DFT results

[r2SCAN shifted to the HSE06 gap] NaThON (space group R3̄m, #166): n_∞ = 2.23, optical dielectric constant = 4.97, RI at 589 nm = 2.31, optical anisotropy Δn in the long-wavelength limit = 0.070, Δn at 589 nm = 0.079, E_onset (direct absorption, α = 1/μm) = 3.69 eV
[r2SCAN+rVV10 shifted to the HSE06 gap] NaYSn2Br8 (space group P2/m): n_∞ = 2.08, optical dielectric constant = 4.34, RI at 589 nm = 2.19, optical anisotropy Δn in the long-wavelength limit = 0.020, Δn at 589 nm = 0.041, V-number = 13
[r2SCAN shifted to the HSE06 gap] ε-zinc dihydroxide: n_∞ = 1.57, optical dielectric constant = 2.46, RI at 589 nm = 1.58, optical anisotropy Δn in the long-wavelength limit = 0.004, Δn at 589 nm = 0.002, V-number = 48 [measured: refractive index = 1.5796 (at 589 nm, greatest principal value)]
[r2SCAN shifted to the HSE06 gap] Tl₂OsO₂F₄ (space group C2/m, #12): n_∞ = 2.01, optical dielectric constant = 4.05, RI at 589 nm = 2.08, optical anisotropy Δn in the long-wavelength limit = 0.466, Δn at 589 nm = 0.532, V-number = 20
[r2SCAN+rVV10 shifted to the HSE06 gap] dibismuth tritelluride (Bi₂Te₃) (space group P3̄m1, #164): n_∞ = 4.64, optical dielectric constant = 21.5, RI at 589 nm = 7.23, optical anisotropy Δn in the long-wavelength limit = 0.203, Δn at 589 nm = 0.475, E_onset (direct absorption, α = 1/μm) = 1.22 eV [measured: Bi2Te3 (R-3m): refractive index = 9.2, electronic permittivity = 50 (along c)]
[r2SCAN+rVV10 shifted to the HSE06 gap] Ba₂Ca₂As₂O (space group I4/mmm, #139): n_∞ = 2.72, optical dielectric constant = 7.38, RI at 589 nm = 2.94, optical anisotropy Δn in the long-wavelength limit = 0.194, Δn at 589 nm = 0.008, E_onset (direct absorption, α = 1/μm) = 1.10 eV
[r2SCAN+rVV10 shifted to the HSE06 gap] Na₄SnSe₄ (space group P4̄2₁c, #114): n_∞ = 2.18, optical dielectric constant = 4.76, RI at 589 nm = 2.34, optical anisotropy Δn in the long-wavelength limit = 0.003, Δn at 589 nm = 0.017, E_onset (direct absorption, α = 1/μm) = 2.67 eV
[r2SCAN+rVV10 shifted to the HSE06 gap] C14H10CoN8O2 (space group C2/m): n_∞ = 1.71, optical dielectric constant = 2.94, RI at 589 nm = 1.75, optical anisotropy Δn in the long-wavelength limit = 0.073, Δn at 589 nm = 0.088, V-number = 32
[r2SCAN+rVV10 shifted to the HSE06 gap] NpZrS₄ (space group C2/m, #12): n_∞ = 2.60, optical dielectric constant = 6.75, RI at 589 nm = 2.84, optical anisotropy Δn in the long-wavelength limit = 0.385, Δn at 589 nm = 0.493, E_onset (direct absorption, α = 1/μm) = 2.48 eV
[r2SCAN+U shifted to the HSE06 gap] ordered Sr₀.₅Ca₀.₅MnO₃ (space group Pmc2₁, #26): n_∞ = 2.61, optical dielectric constant = 6.80, RI at 589 nm = 2.99, optical anisotropy Δn in the long-wavelength limit = 0.009, Δn at 589 nm = 0.022, E_onset (direct absorption, α = 1/μm) = 2.42 eV
[r2SCAN+rVV10 shifted to the HSE06 gap] ordered RbI₀.₂₅Cl₀.₇₅ (space group I4/mmm, #139): n_∞ = 1.59, optical dielectric constant = 2.52, RI at 589 nm = 1.61, optical anisotropy Δn in the long-wavelength limit = 0.001, Δn at 589 nm = 0.001, V-number = 39
[r2SCAN+rVV10 shifted to the HSE06 gap] C₁₁H₁₅N₅S (space group P1̄, #2): n_∞ = 1.76, optical dielectric constant = 3.09, RI at 589 nm = 1.79, optical anisotropy Δn in the long-wavelength limit = 0.274, Δn at 589 nm = 0.303, V-number = 29
[r2SCAN+U shifted to the HSE06 gap] Ni₂CoSbO₆ (space group P1, #1): n_∞ = 2.26, optical dielectric constant = 5.11, RI at 589 nm = 2.51, optical anisotropy Δn in the long-wavelength limit = 0.200, Δn at 589 nm = 0.395, E_onset (direct absorption, α = 1/μm) = 2.37 eV
[r2SCAN+rVV10 shifted to the HSE06 gap] C₁₄H₉Cu₂N₅S₂ (space group P2₁, #4): n_∞ = 2.04, optical dielectric constant = 4.15, RI at 589 nm = 2.15, optical anisotropy Δn in the long-wavelength limit = 0.399, Δn at 589 nm = 0.460, E_onset (direct absorption, α = 1/μm) = 2.59 eV
[r2SCAN shifted to the HSE06 gap] SmCdB5O10 (space group P21/c): n_∞ = 1.75, optical dielectric constant = 3.06, RI at 589 nm = 1.76, optical anisotropy Δn in the long-wavelength limit = 0.032, Δn at 589 nm = 0.034, V-number = 72
[r2SCAN+rVV10 shifted to the HSE06 gap] Ba4BiTe2Cl (space group I4/mmm): n_∞ = 2.56, optical dielectric constant = 6.54, RI at 589 nm = 2.74, optical anisotropy Δn in the long-wavelength limit = 0.103, Δn at 589 nm = 0.188, E_onset (direct absorption, α = 1/μm) = 1.05 eV
[r2SCAN+rVV10 shifted to the HSE06 gap] C4H10I3NOPb (space group P212121): n_∞ = 2.05, optical dielectric constant = 4.21, RI at 589 nm = 2.15, optical anisotropy Δn in the long-wavelength limit = 0.106, Δn at 589 nm = 0.132, V-number = 15
[r2SCAN+rVV10 shifted to the HSE06 gap] Rb₂K₂OI₂ (space group I4/mmm, #139): n_∞ = 1.71, optical dielectric constant = 2.92, RI at 589 nm = 1.76, optical anisotropy Δn in the long-wavelength limit = 0.037, Δn at 589 nm = 0.049, E_onset (direct absorption, α = 1/μm) = 2.71 eV
[r2SCAN shifted to the HSE06 gap] Ba₂VN₃ (space group Cmce, #64): n_∞ = 2.54, optical dielectric constant = 6.43, RI at 589 nm = 2.78, optical anisotropy Δn in the long-wavelength limit = 0.084, Δn at 589 nm = 0.051, E_onset (direct absorption, α = 1/μm) = 2.62 eV
[r2SCAN+rVV10 shifted to the HSE06 gap] Fr₂EuBr₄ (space group I4/mmm, #139): n_∞ = 1.66, optical dielectric constant = 2.77, RI at 589 nm = 1.70, optical anisotropy Δn in the long-wavelength limit = 0.006, Δn at 589 nm = 0.015, E_onset (direct absorption, α = 1/μm) = 3.02 eV
[r2SCAN+rVV10 shifted to the HSE06 gap] NpSeI (space group Pmmn): n_∞ = 2.35, optical dielectric constant = 5.53, RI at 589 nm = 2.67, optical anisotropy Δn in the long-wavelength limit = 0.264, Δn at 589 nm = 0.602, E_onset (direct absorption, α = 1/μm) = 2.34 eV
[r2SCAN shifted to the HSE06 gap] Sr₃Si₄ (space group P4₂/mnm, #136): n_∞ = 4.13, optical dielectric constant = 17.1, RI at 589 nm = 3.71, optical anisotropy Δn in the long-wavelength limit = 0.125, Δn at 589 nm = 0.041, E_onset (direct absorption, α = 1/μm) = 0.65 eV
[r2SCAN+rVV10 shifted to the HSE06 gap] TlLaSiS4 (space group P21): n_∞ = 2.39, optical dielectric constant = 5.71, RI at 589 nm = 2.51, optical anisotropy Δn in the long-wavelength limit = 0.042, Δn at 589 nm = 0.047, V-number = 16
[r2SCAN shifted to the HSE06 gap] Zr2TiNi4Sb4 (space group I-42m): n_∞ = 4.25, optical dielectric constant = 18.1, RI at 589 nm = 4.65, optical anisotropy Δn in the long-wavelength limit = 0.044, Δn at 589 nm = 0.088, E_onset (direct absorption, α = 1/μm) = 1.30 eV
[r2SCAN+U shifted to the HSE06 gap] BaBe2MnF8 (space group C2/m): n_∞ = 1.42, optical dielectric constant = 2.00, RI at 589 nm = 1.42, optical anisotropy Δn in the long-wavelength limit = 0.016, Δn at 589 nm = 0.016, V-number = 100
[r2SCAN shifted to the HSE06 gap] Ho₃ScO₆ (space group R3̄, #148): n_∞ = 1.91, optical dielectric constant = 3.66, RI at 589 nm = 1.94, optical anisotropy Δn in the long-wavelength limit = 0.007, Δn at 589 nm = 0.007, V-number = 46
[r2SCAN shifted to the HSE06 gap] MgHf(SO₄)₃ (space group R3c, #161): n_∞ = 1.58, optical dielectric constant = 2.49, RI at 589 nm = 1.59, optical anisotropy Δn in the long-wavelength limit = 0.003, Δn at 589 nm = 0.004, V-number = 61
[r2SCAN+U shifted to the HSE06 gap] FeV₂O₆ (space group C2/m, #12): n_∞ = 2.42, optical dielectric constant = 5.84, RI at 589 nm = 2.64, optical anisotropy Δn in the long-wavelength limit = 0.244, Δn at 589 nm = 0.340, E_onset (direct absorption, α = 1/μm) = 2.17 eV
[r2SCAN shifted to the HSE06 gap with spin–orbit coupling] ordered Cs₀.₂K₀.₈I (space group Immm, #71): n_∞ = 1.72, optical dielectric constant = 2.95, RI at 589 nm = 1.76, optical anisotropy Δn in the long-wavelength limit = 0.003, Δn at 589 nm = 0.004, V-number = 26
[r2SCAN+U shifted to the HSE06 gap] CaMgMnF₆ (space group P3̄1c, #163): n_∞ = 1.45, optical dielectric constant = 2.09, RI at 589 nm = 1.45, optical anisotropy Δn in the long-wavelength limit = 0.025, Δn at 589 nm = 0.026, V-number = 92
[r2SCAN+rVV10 shifted to the HSE06 gap] Y₃CBr₅ (space group P1̄, #2): n_∞ = 2.50, optical dielectric constant = 6.27, RI at 589 nm = 2.74, optical anisotropy Δn in the long-wavelength limit = 0.135, Δn at 589 nm = 1.666, E_onset (direct absorption, α = 1/μm) = 1.08 eV
[r2SCAN+rVV10 shifted to the HSE06 gap] Na₂BiAsTe₄ (space group P2/m, #10): n_∞ = 3.91, optical dielectric constant = 15.3, RI at 589 nm = 5.33, optical anisotropy Δn in the long-wavelength limit = 0.611, Δn at 589 nm = 1.266, E_onset (direct absorption, α = 1/μm) = 1.55 eV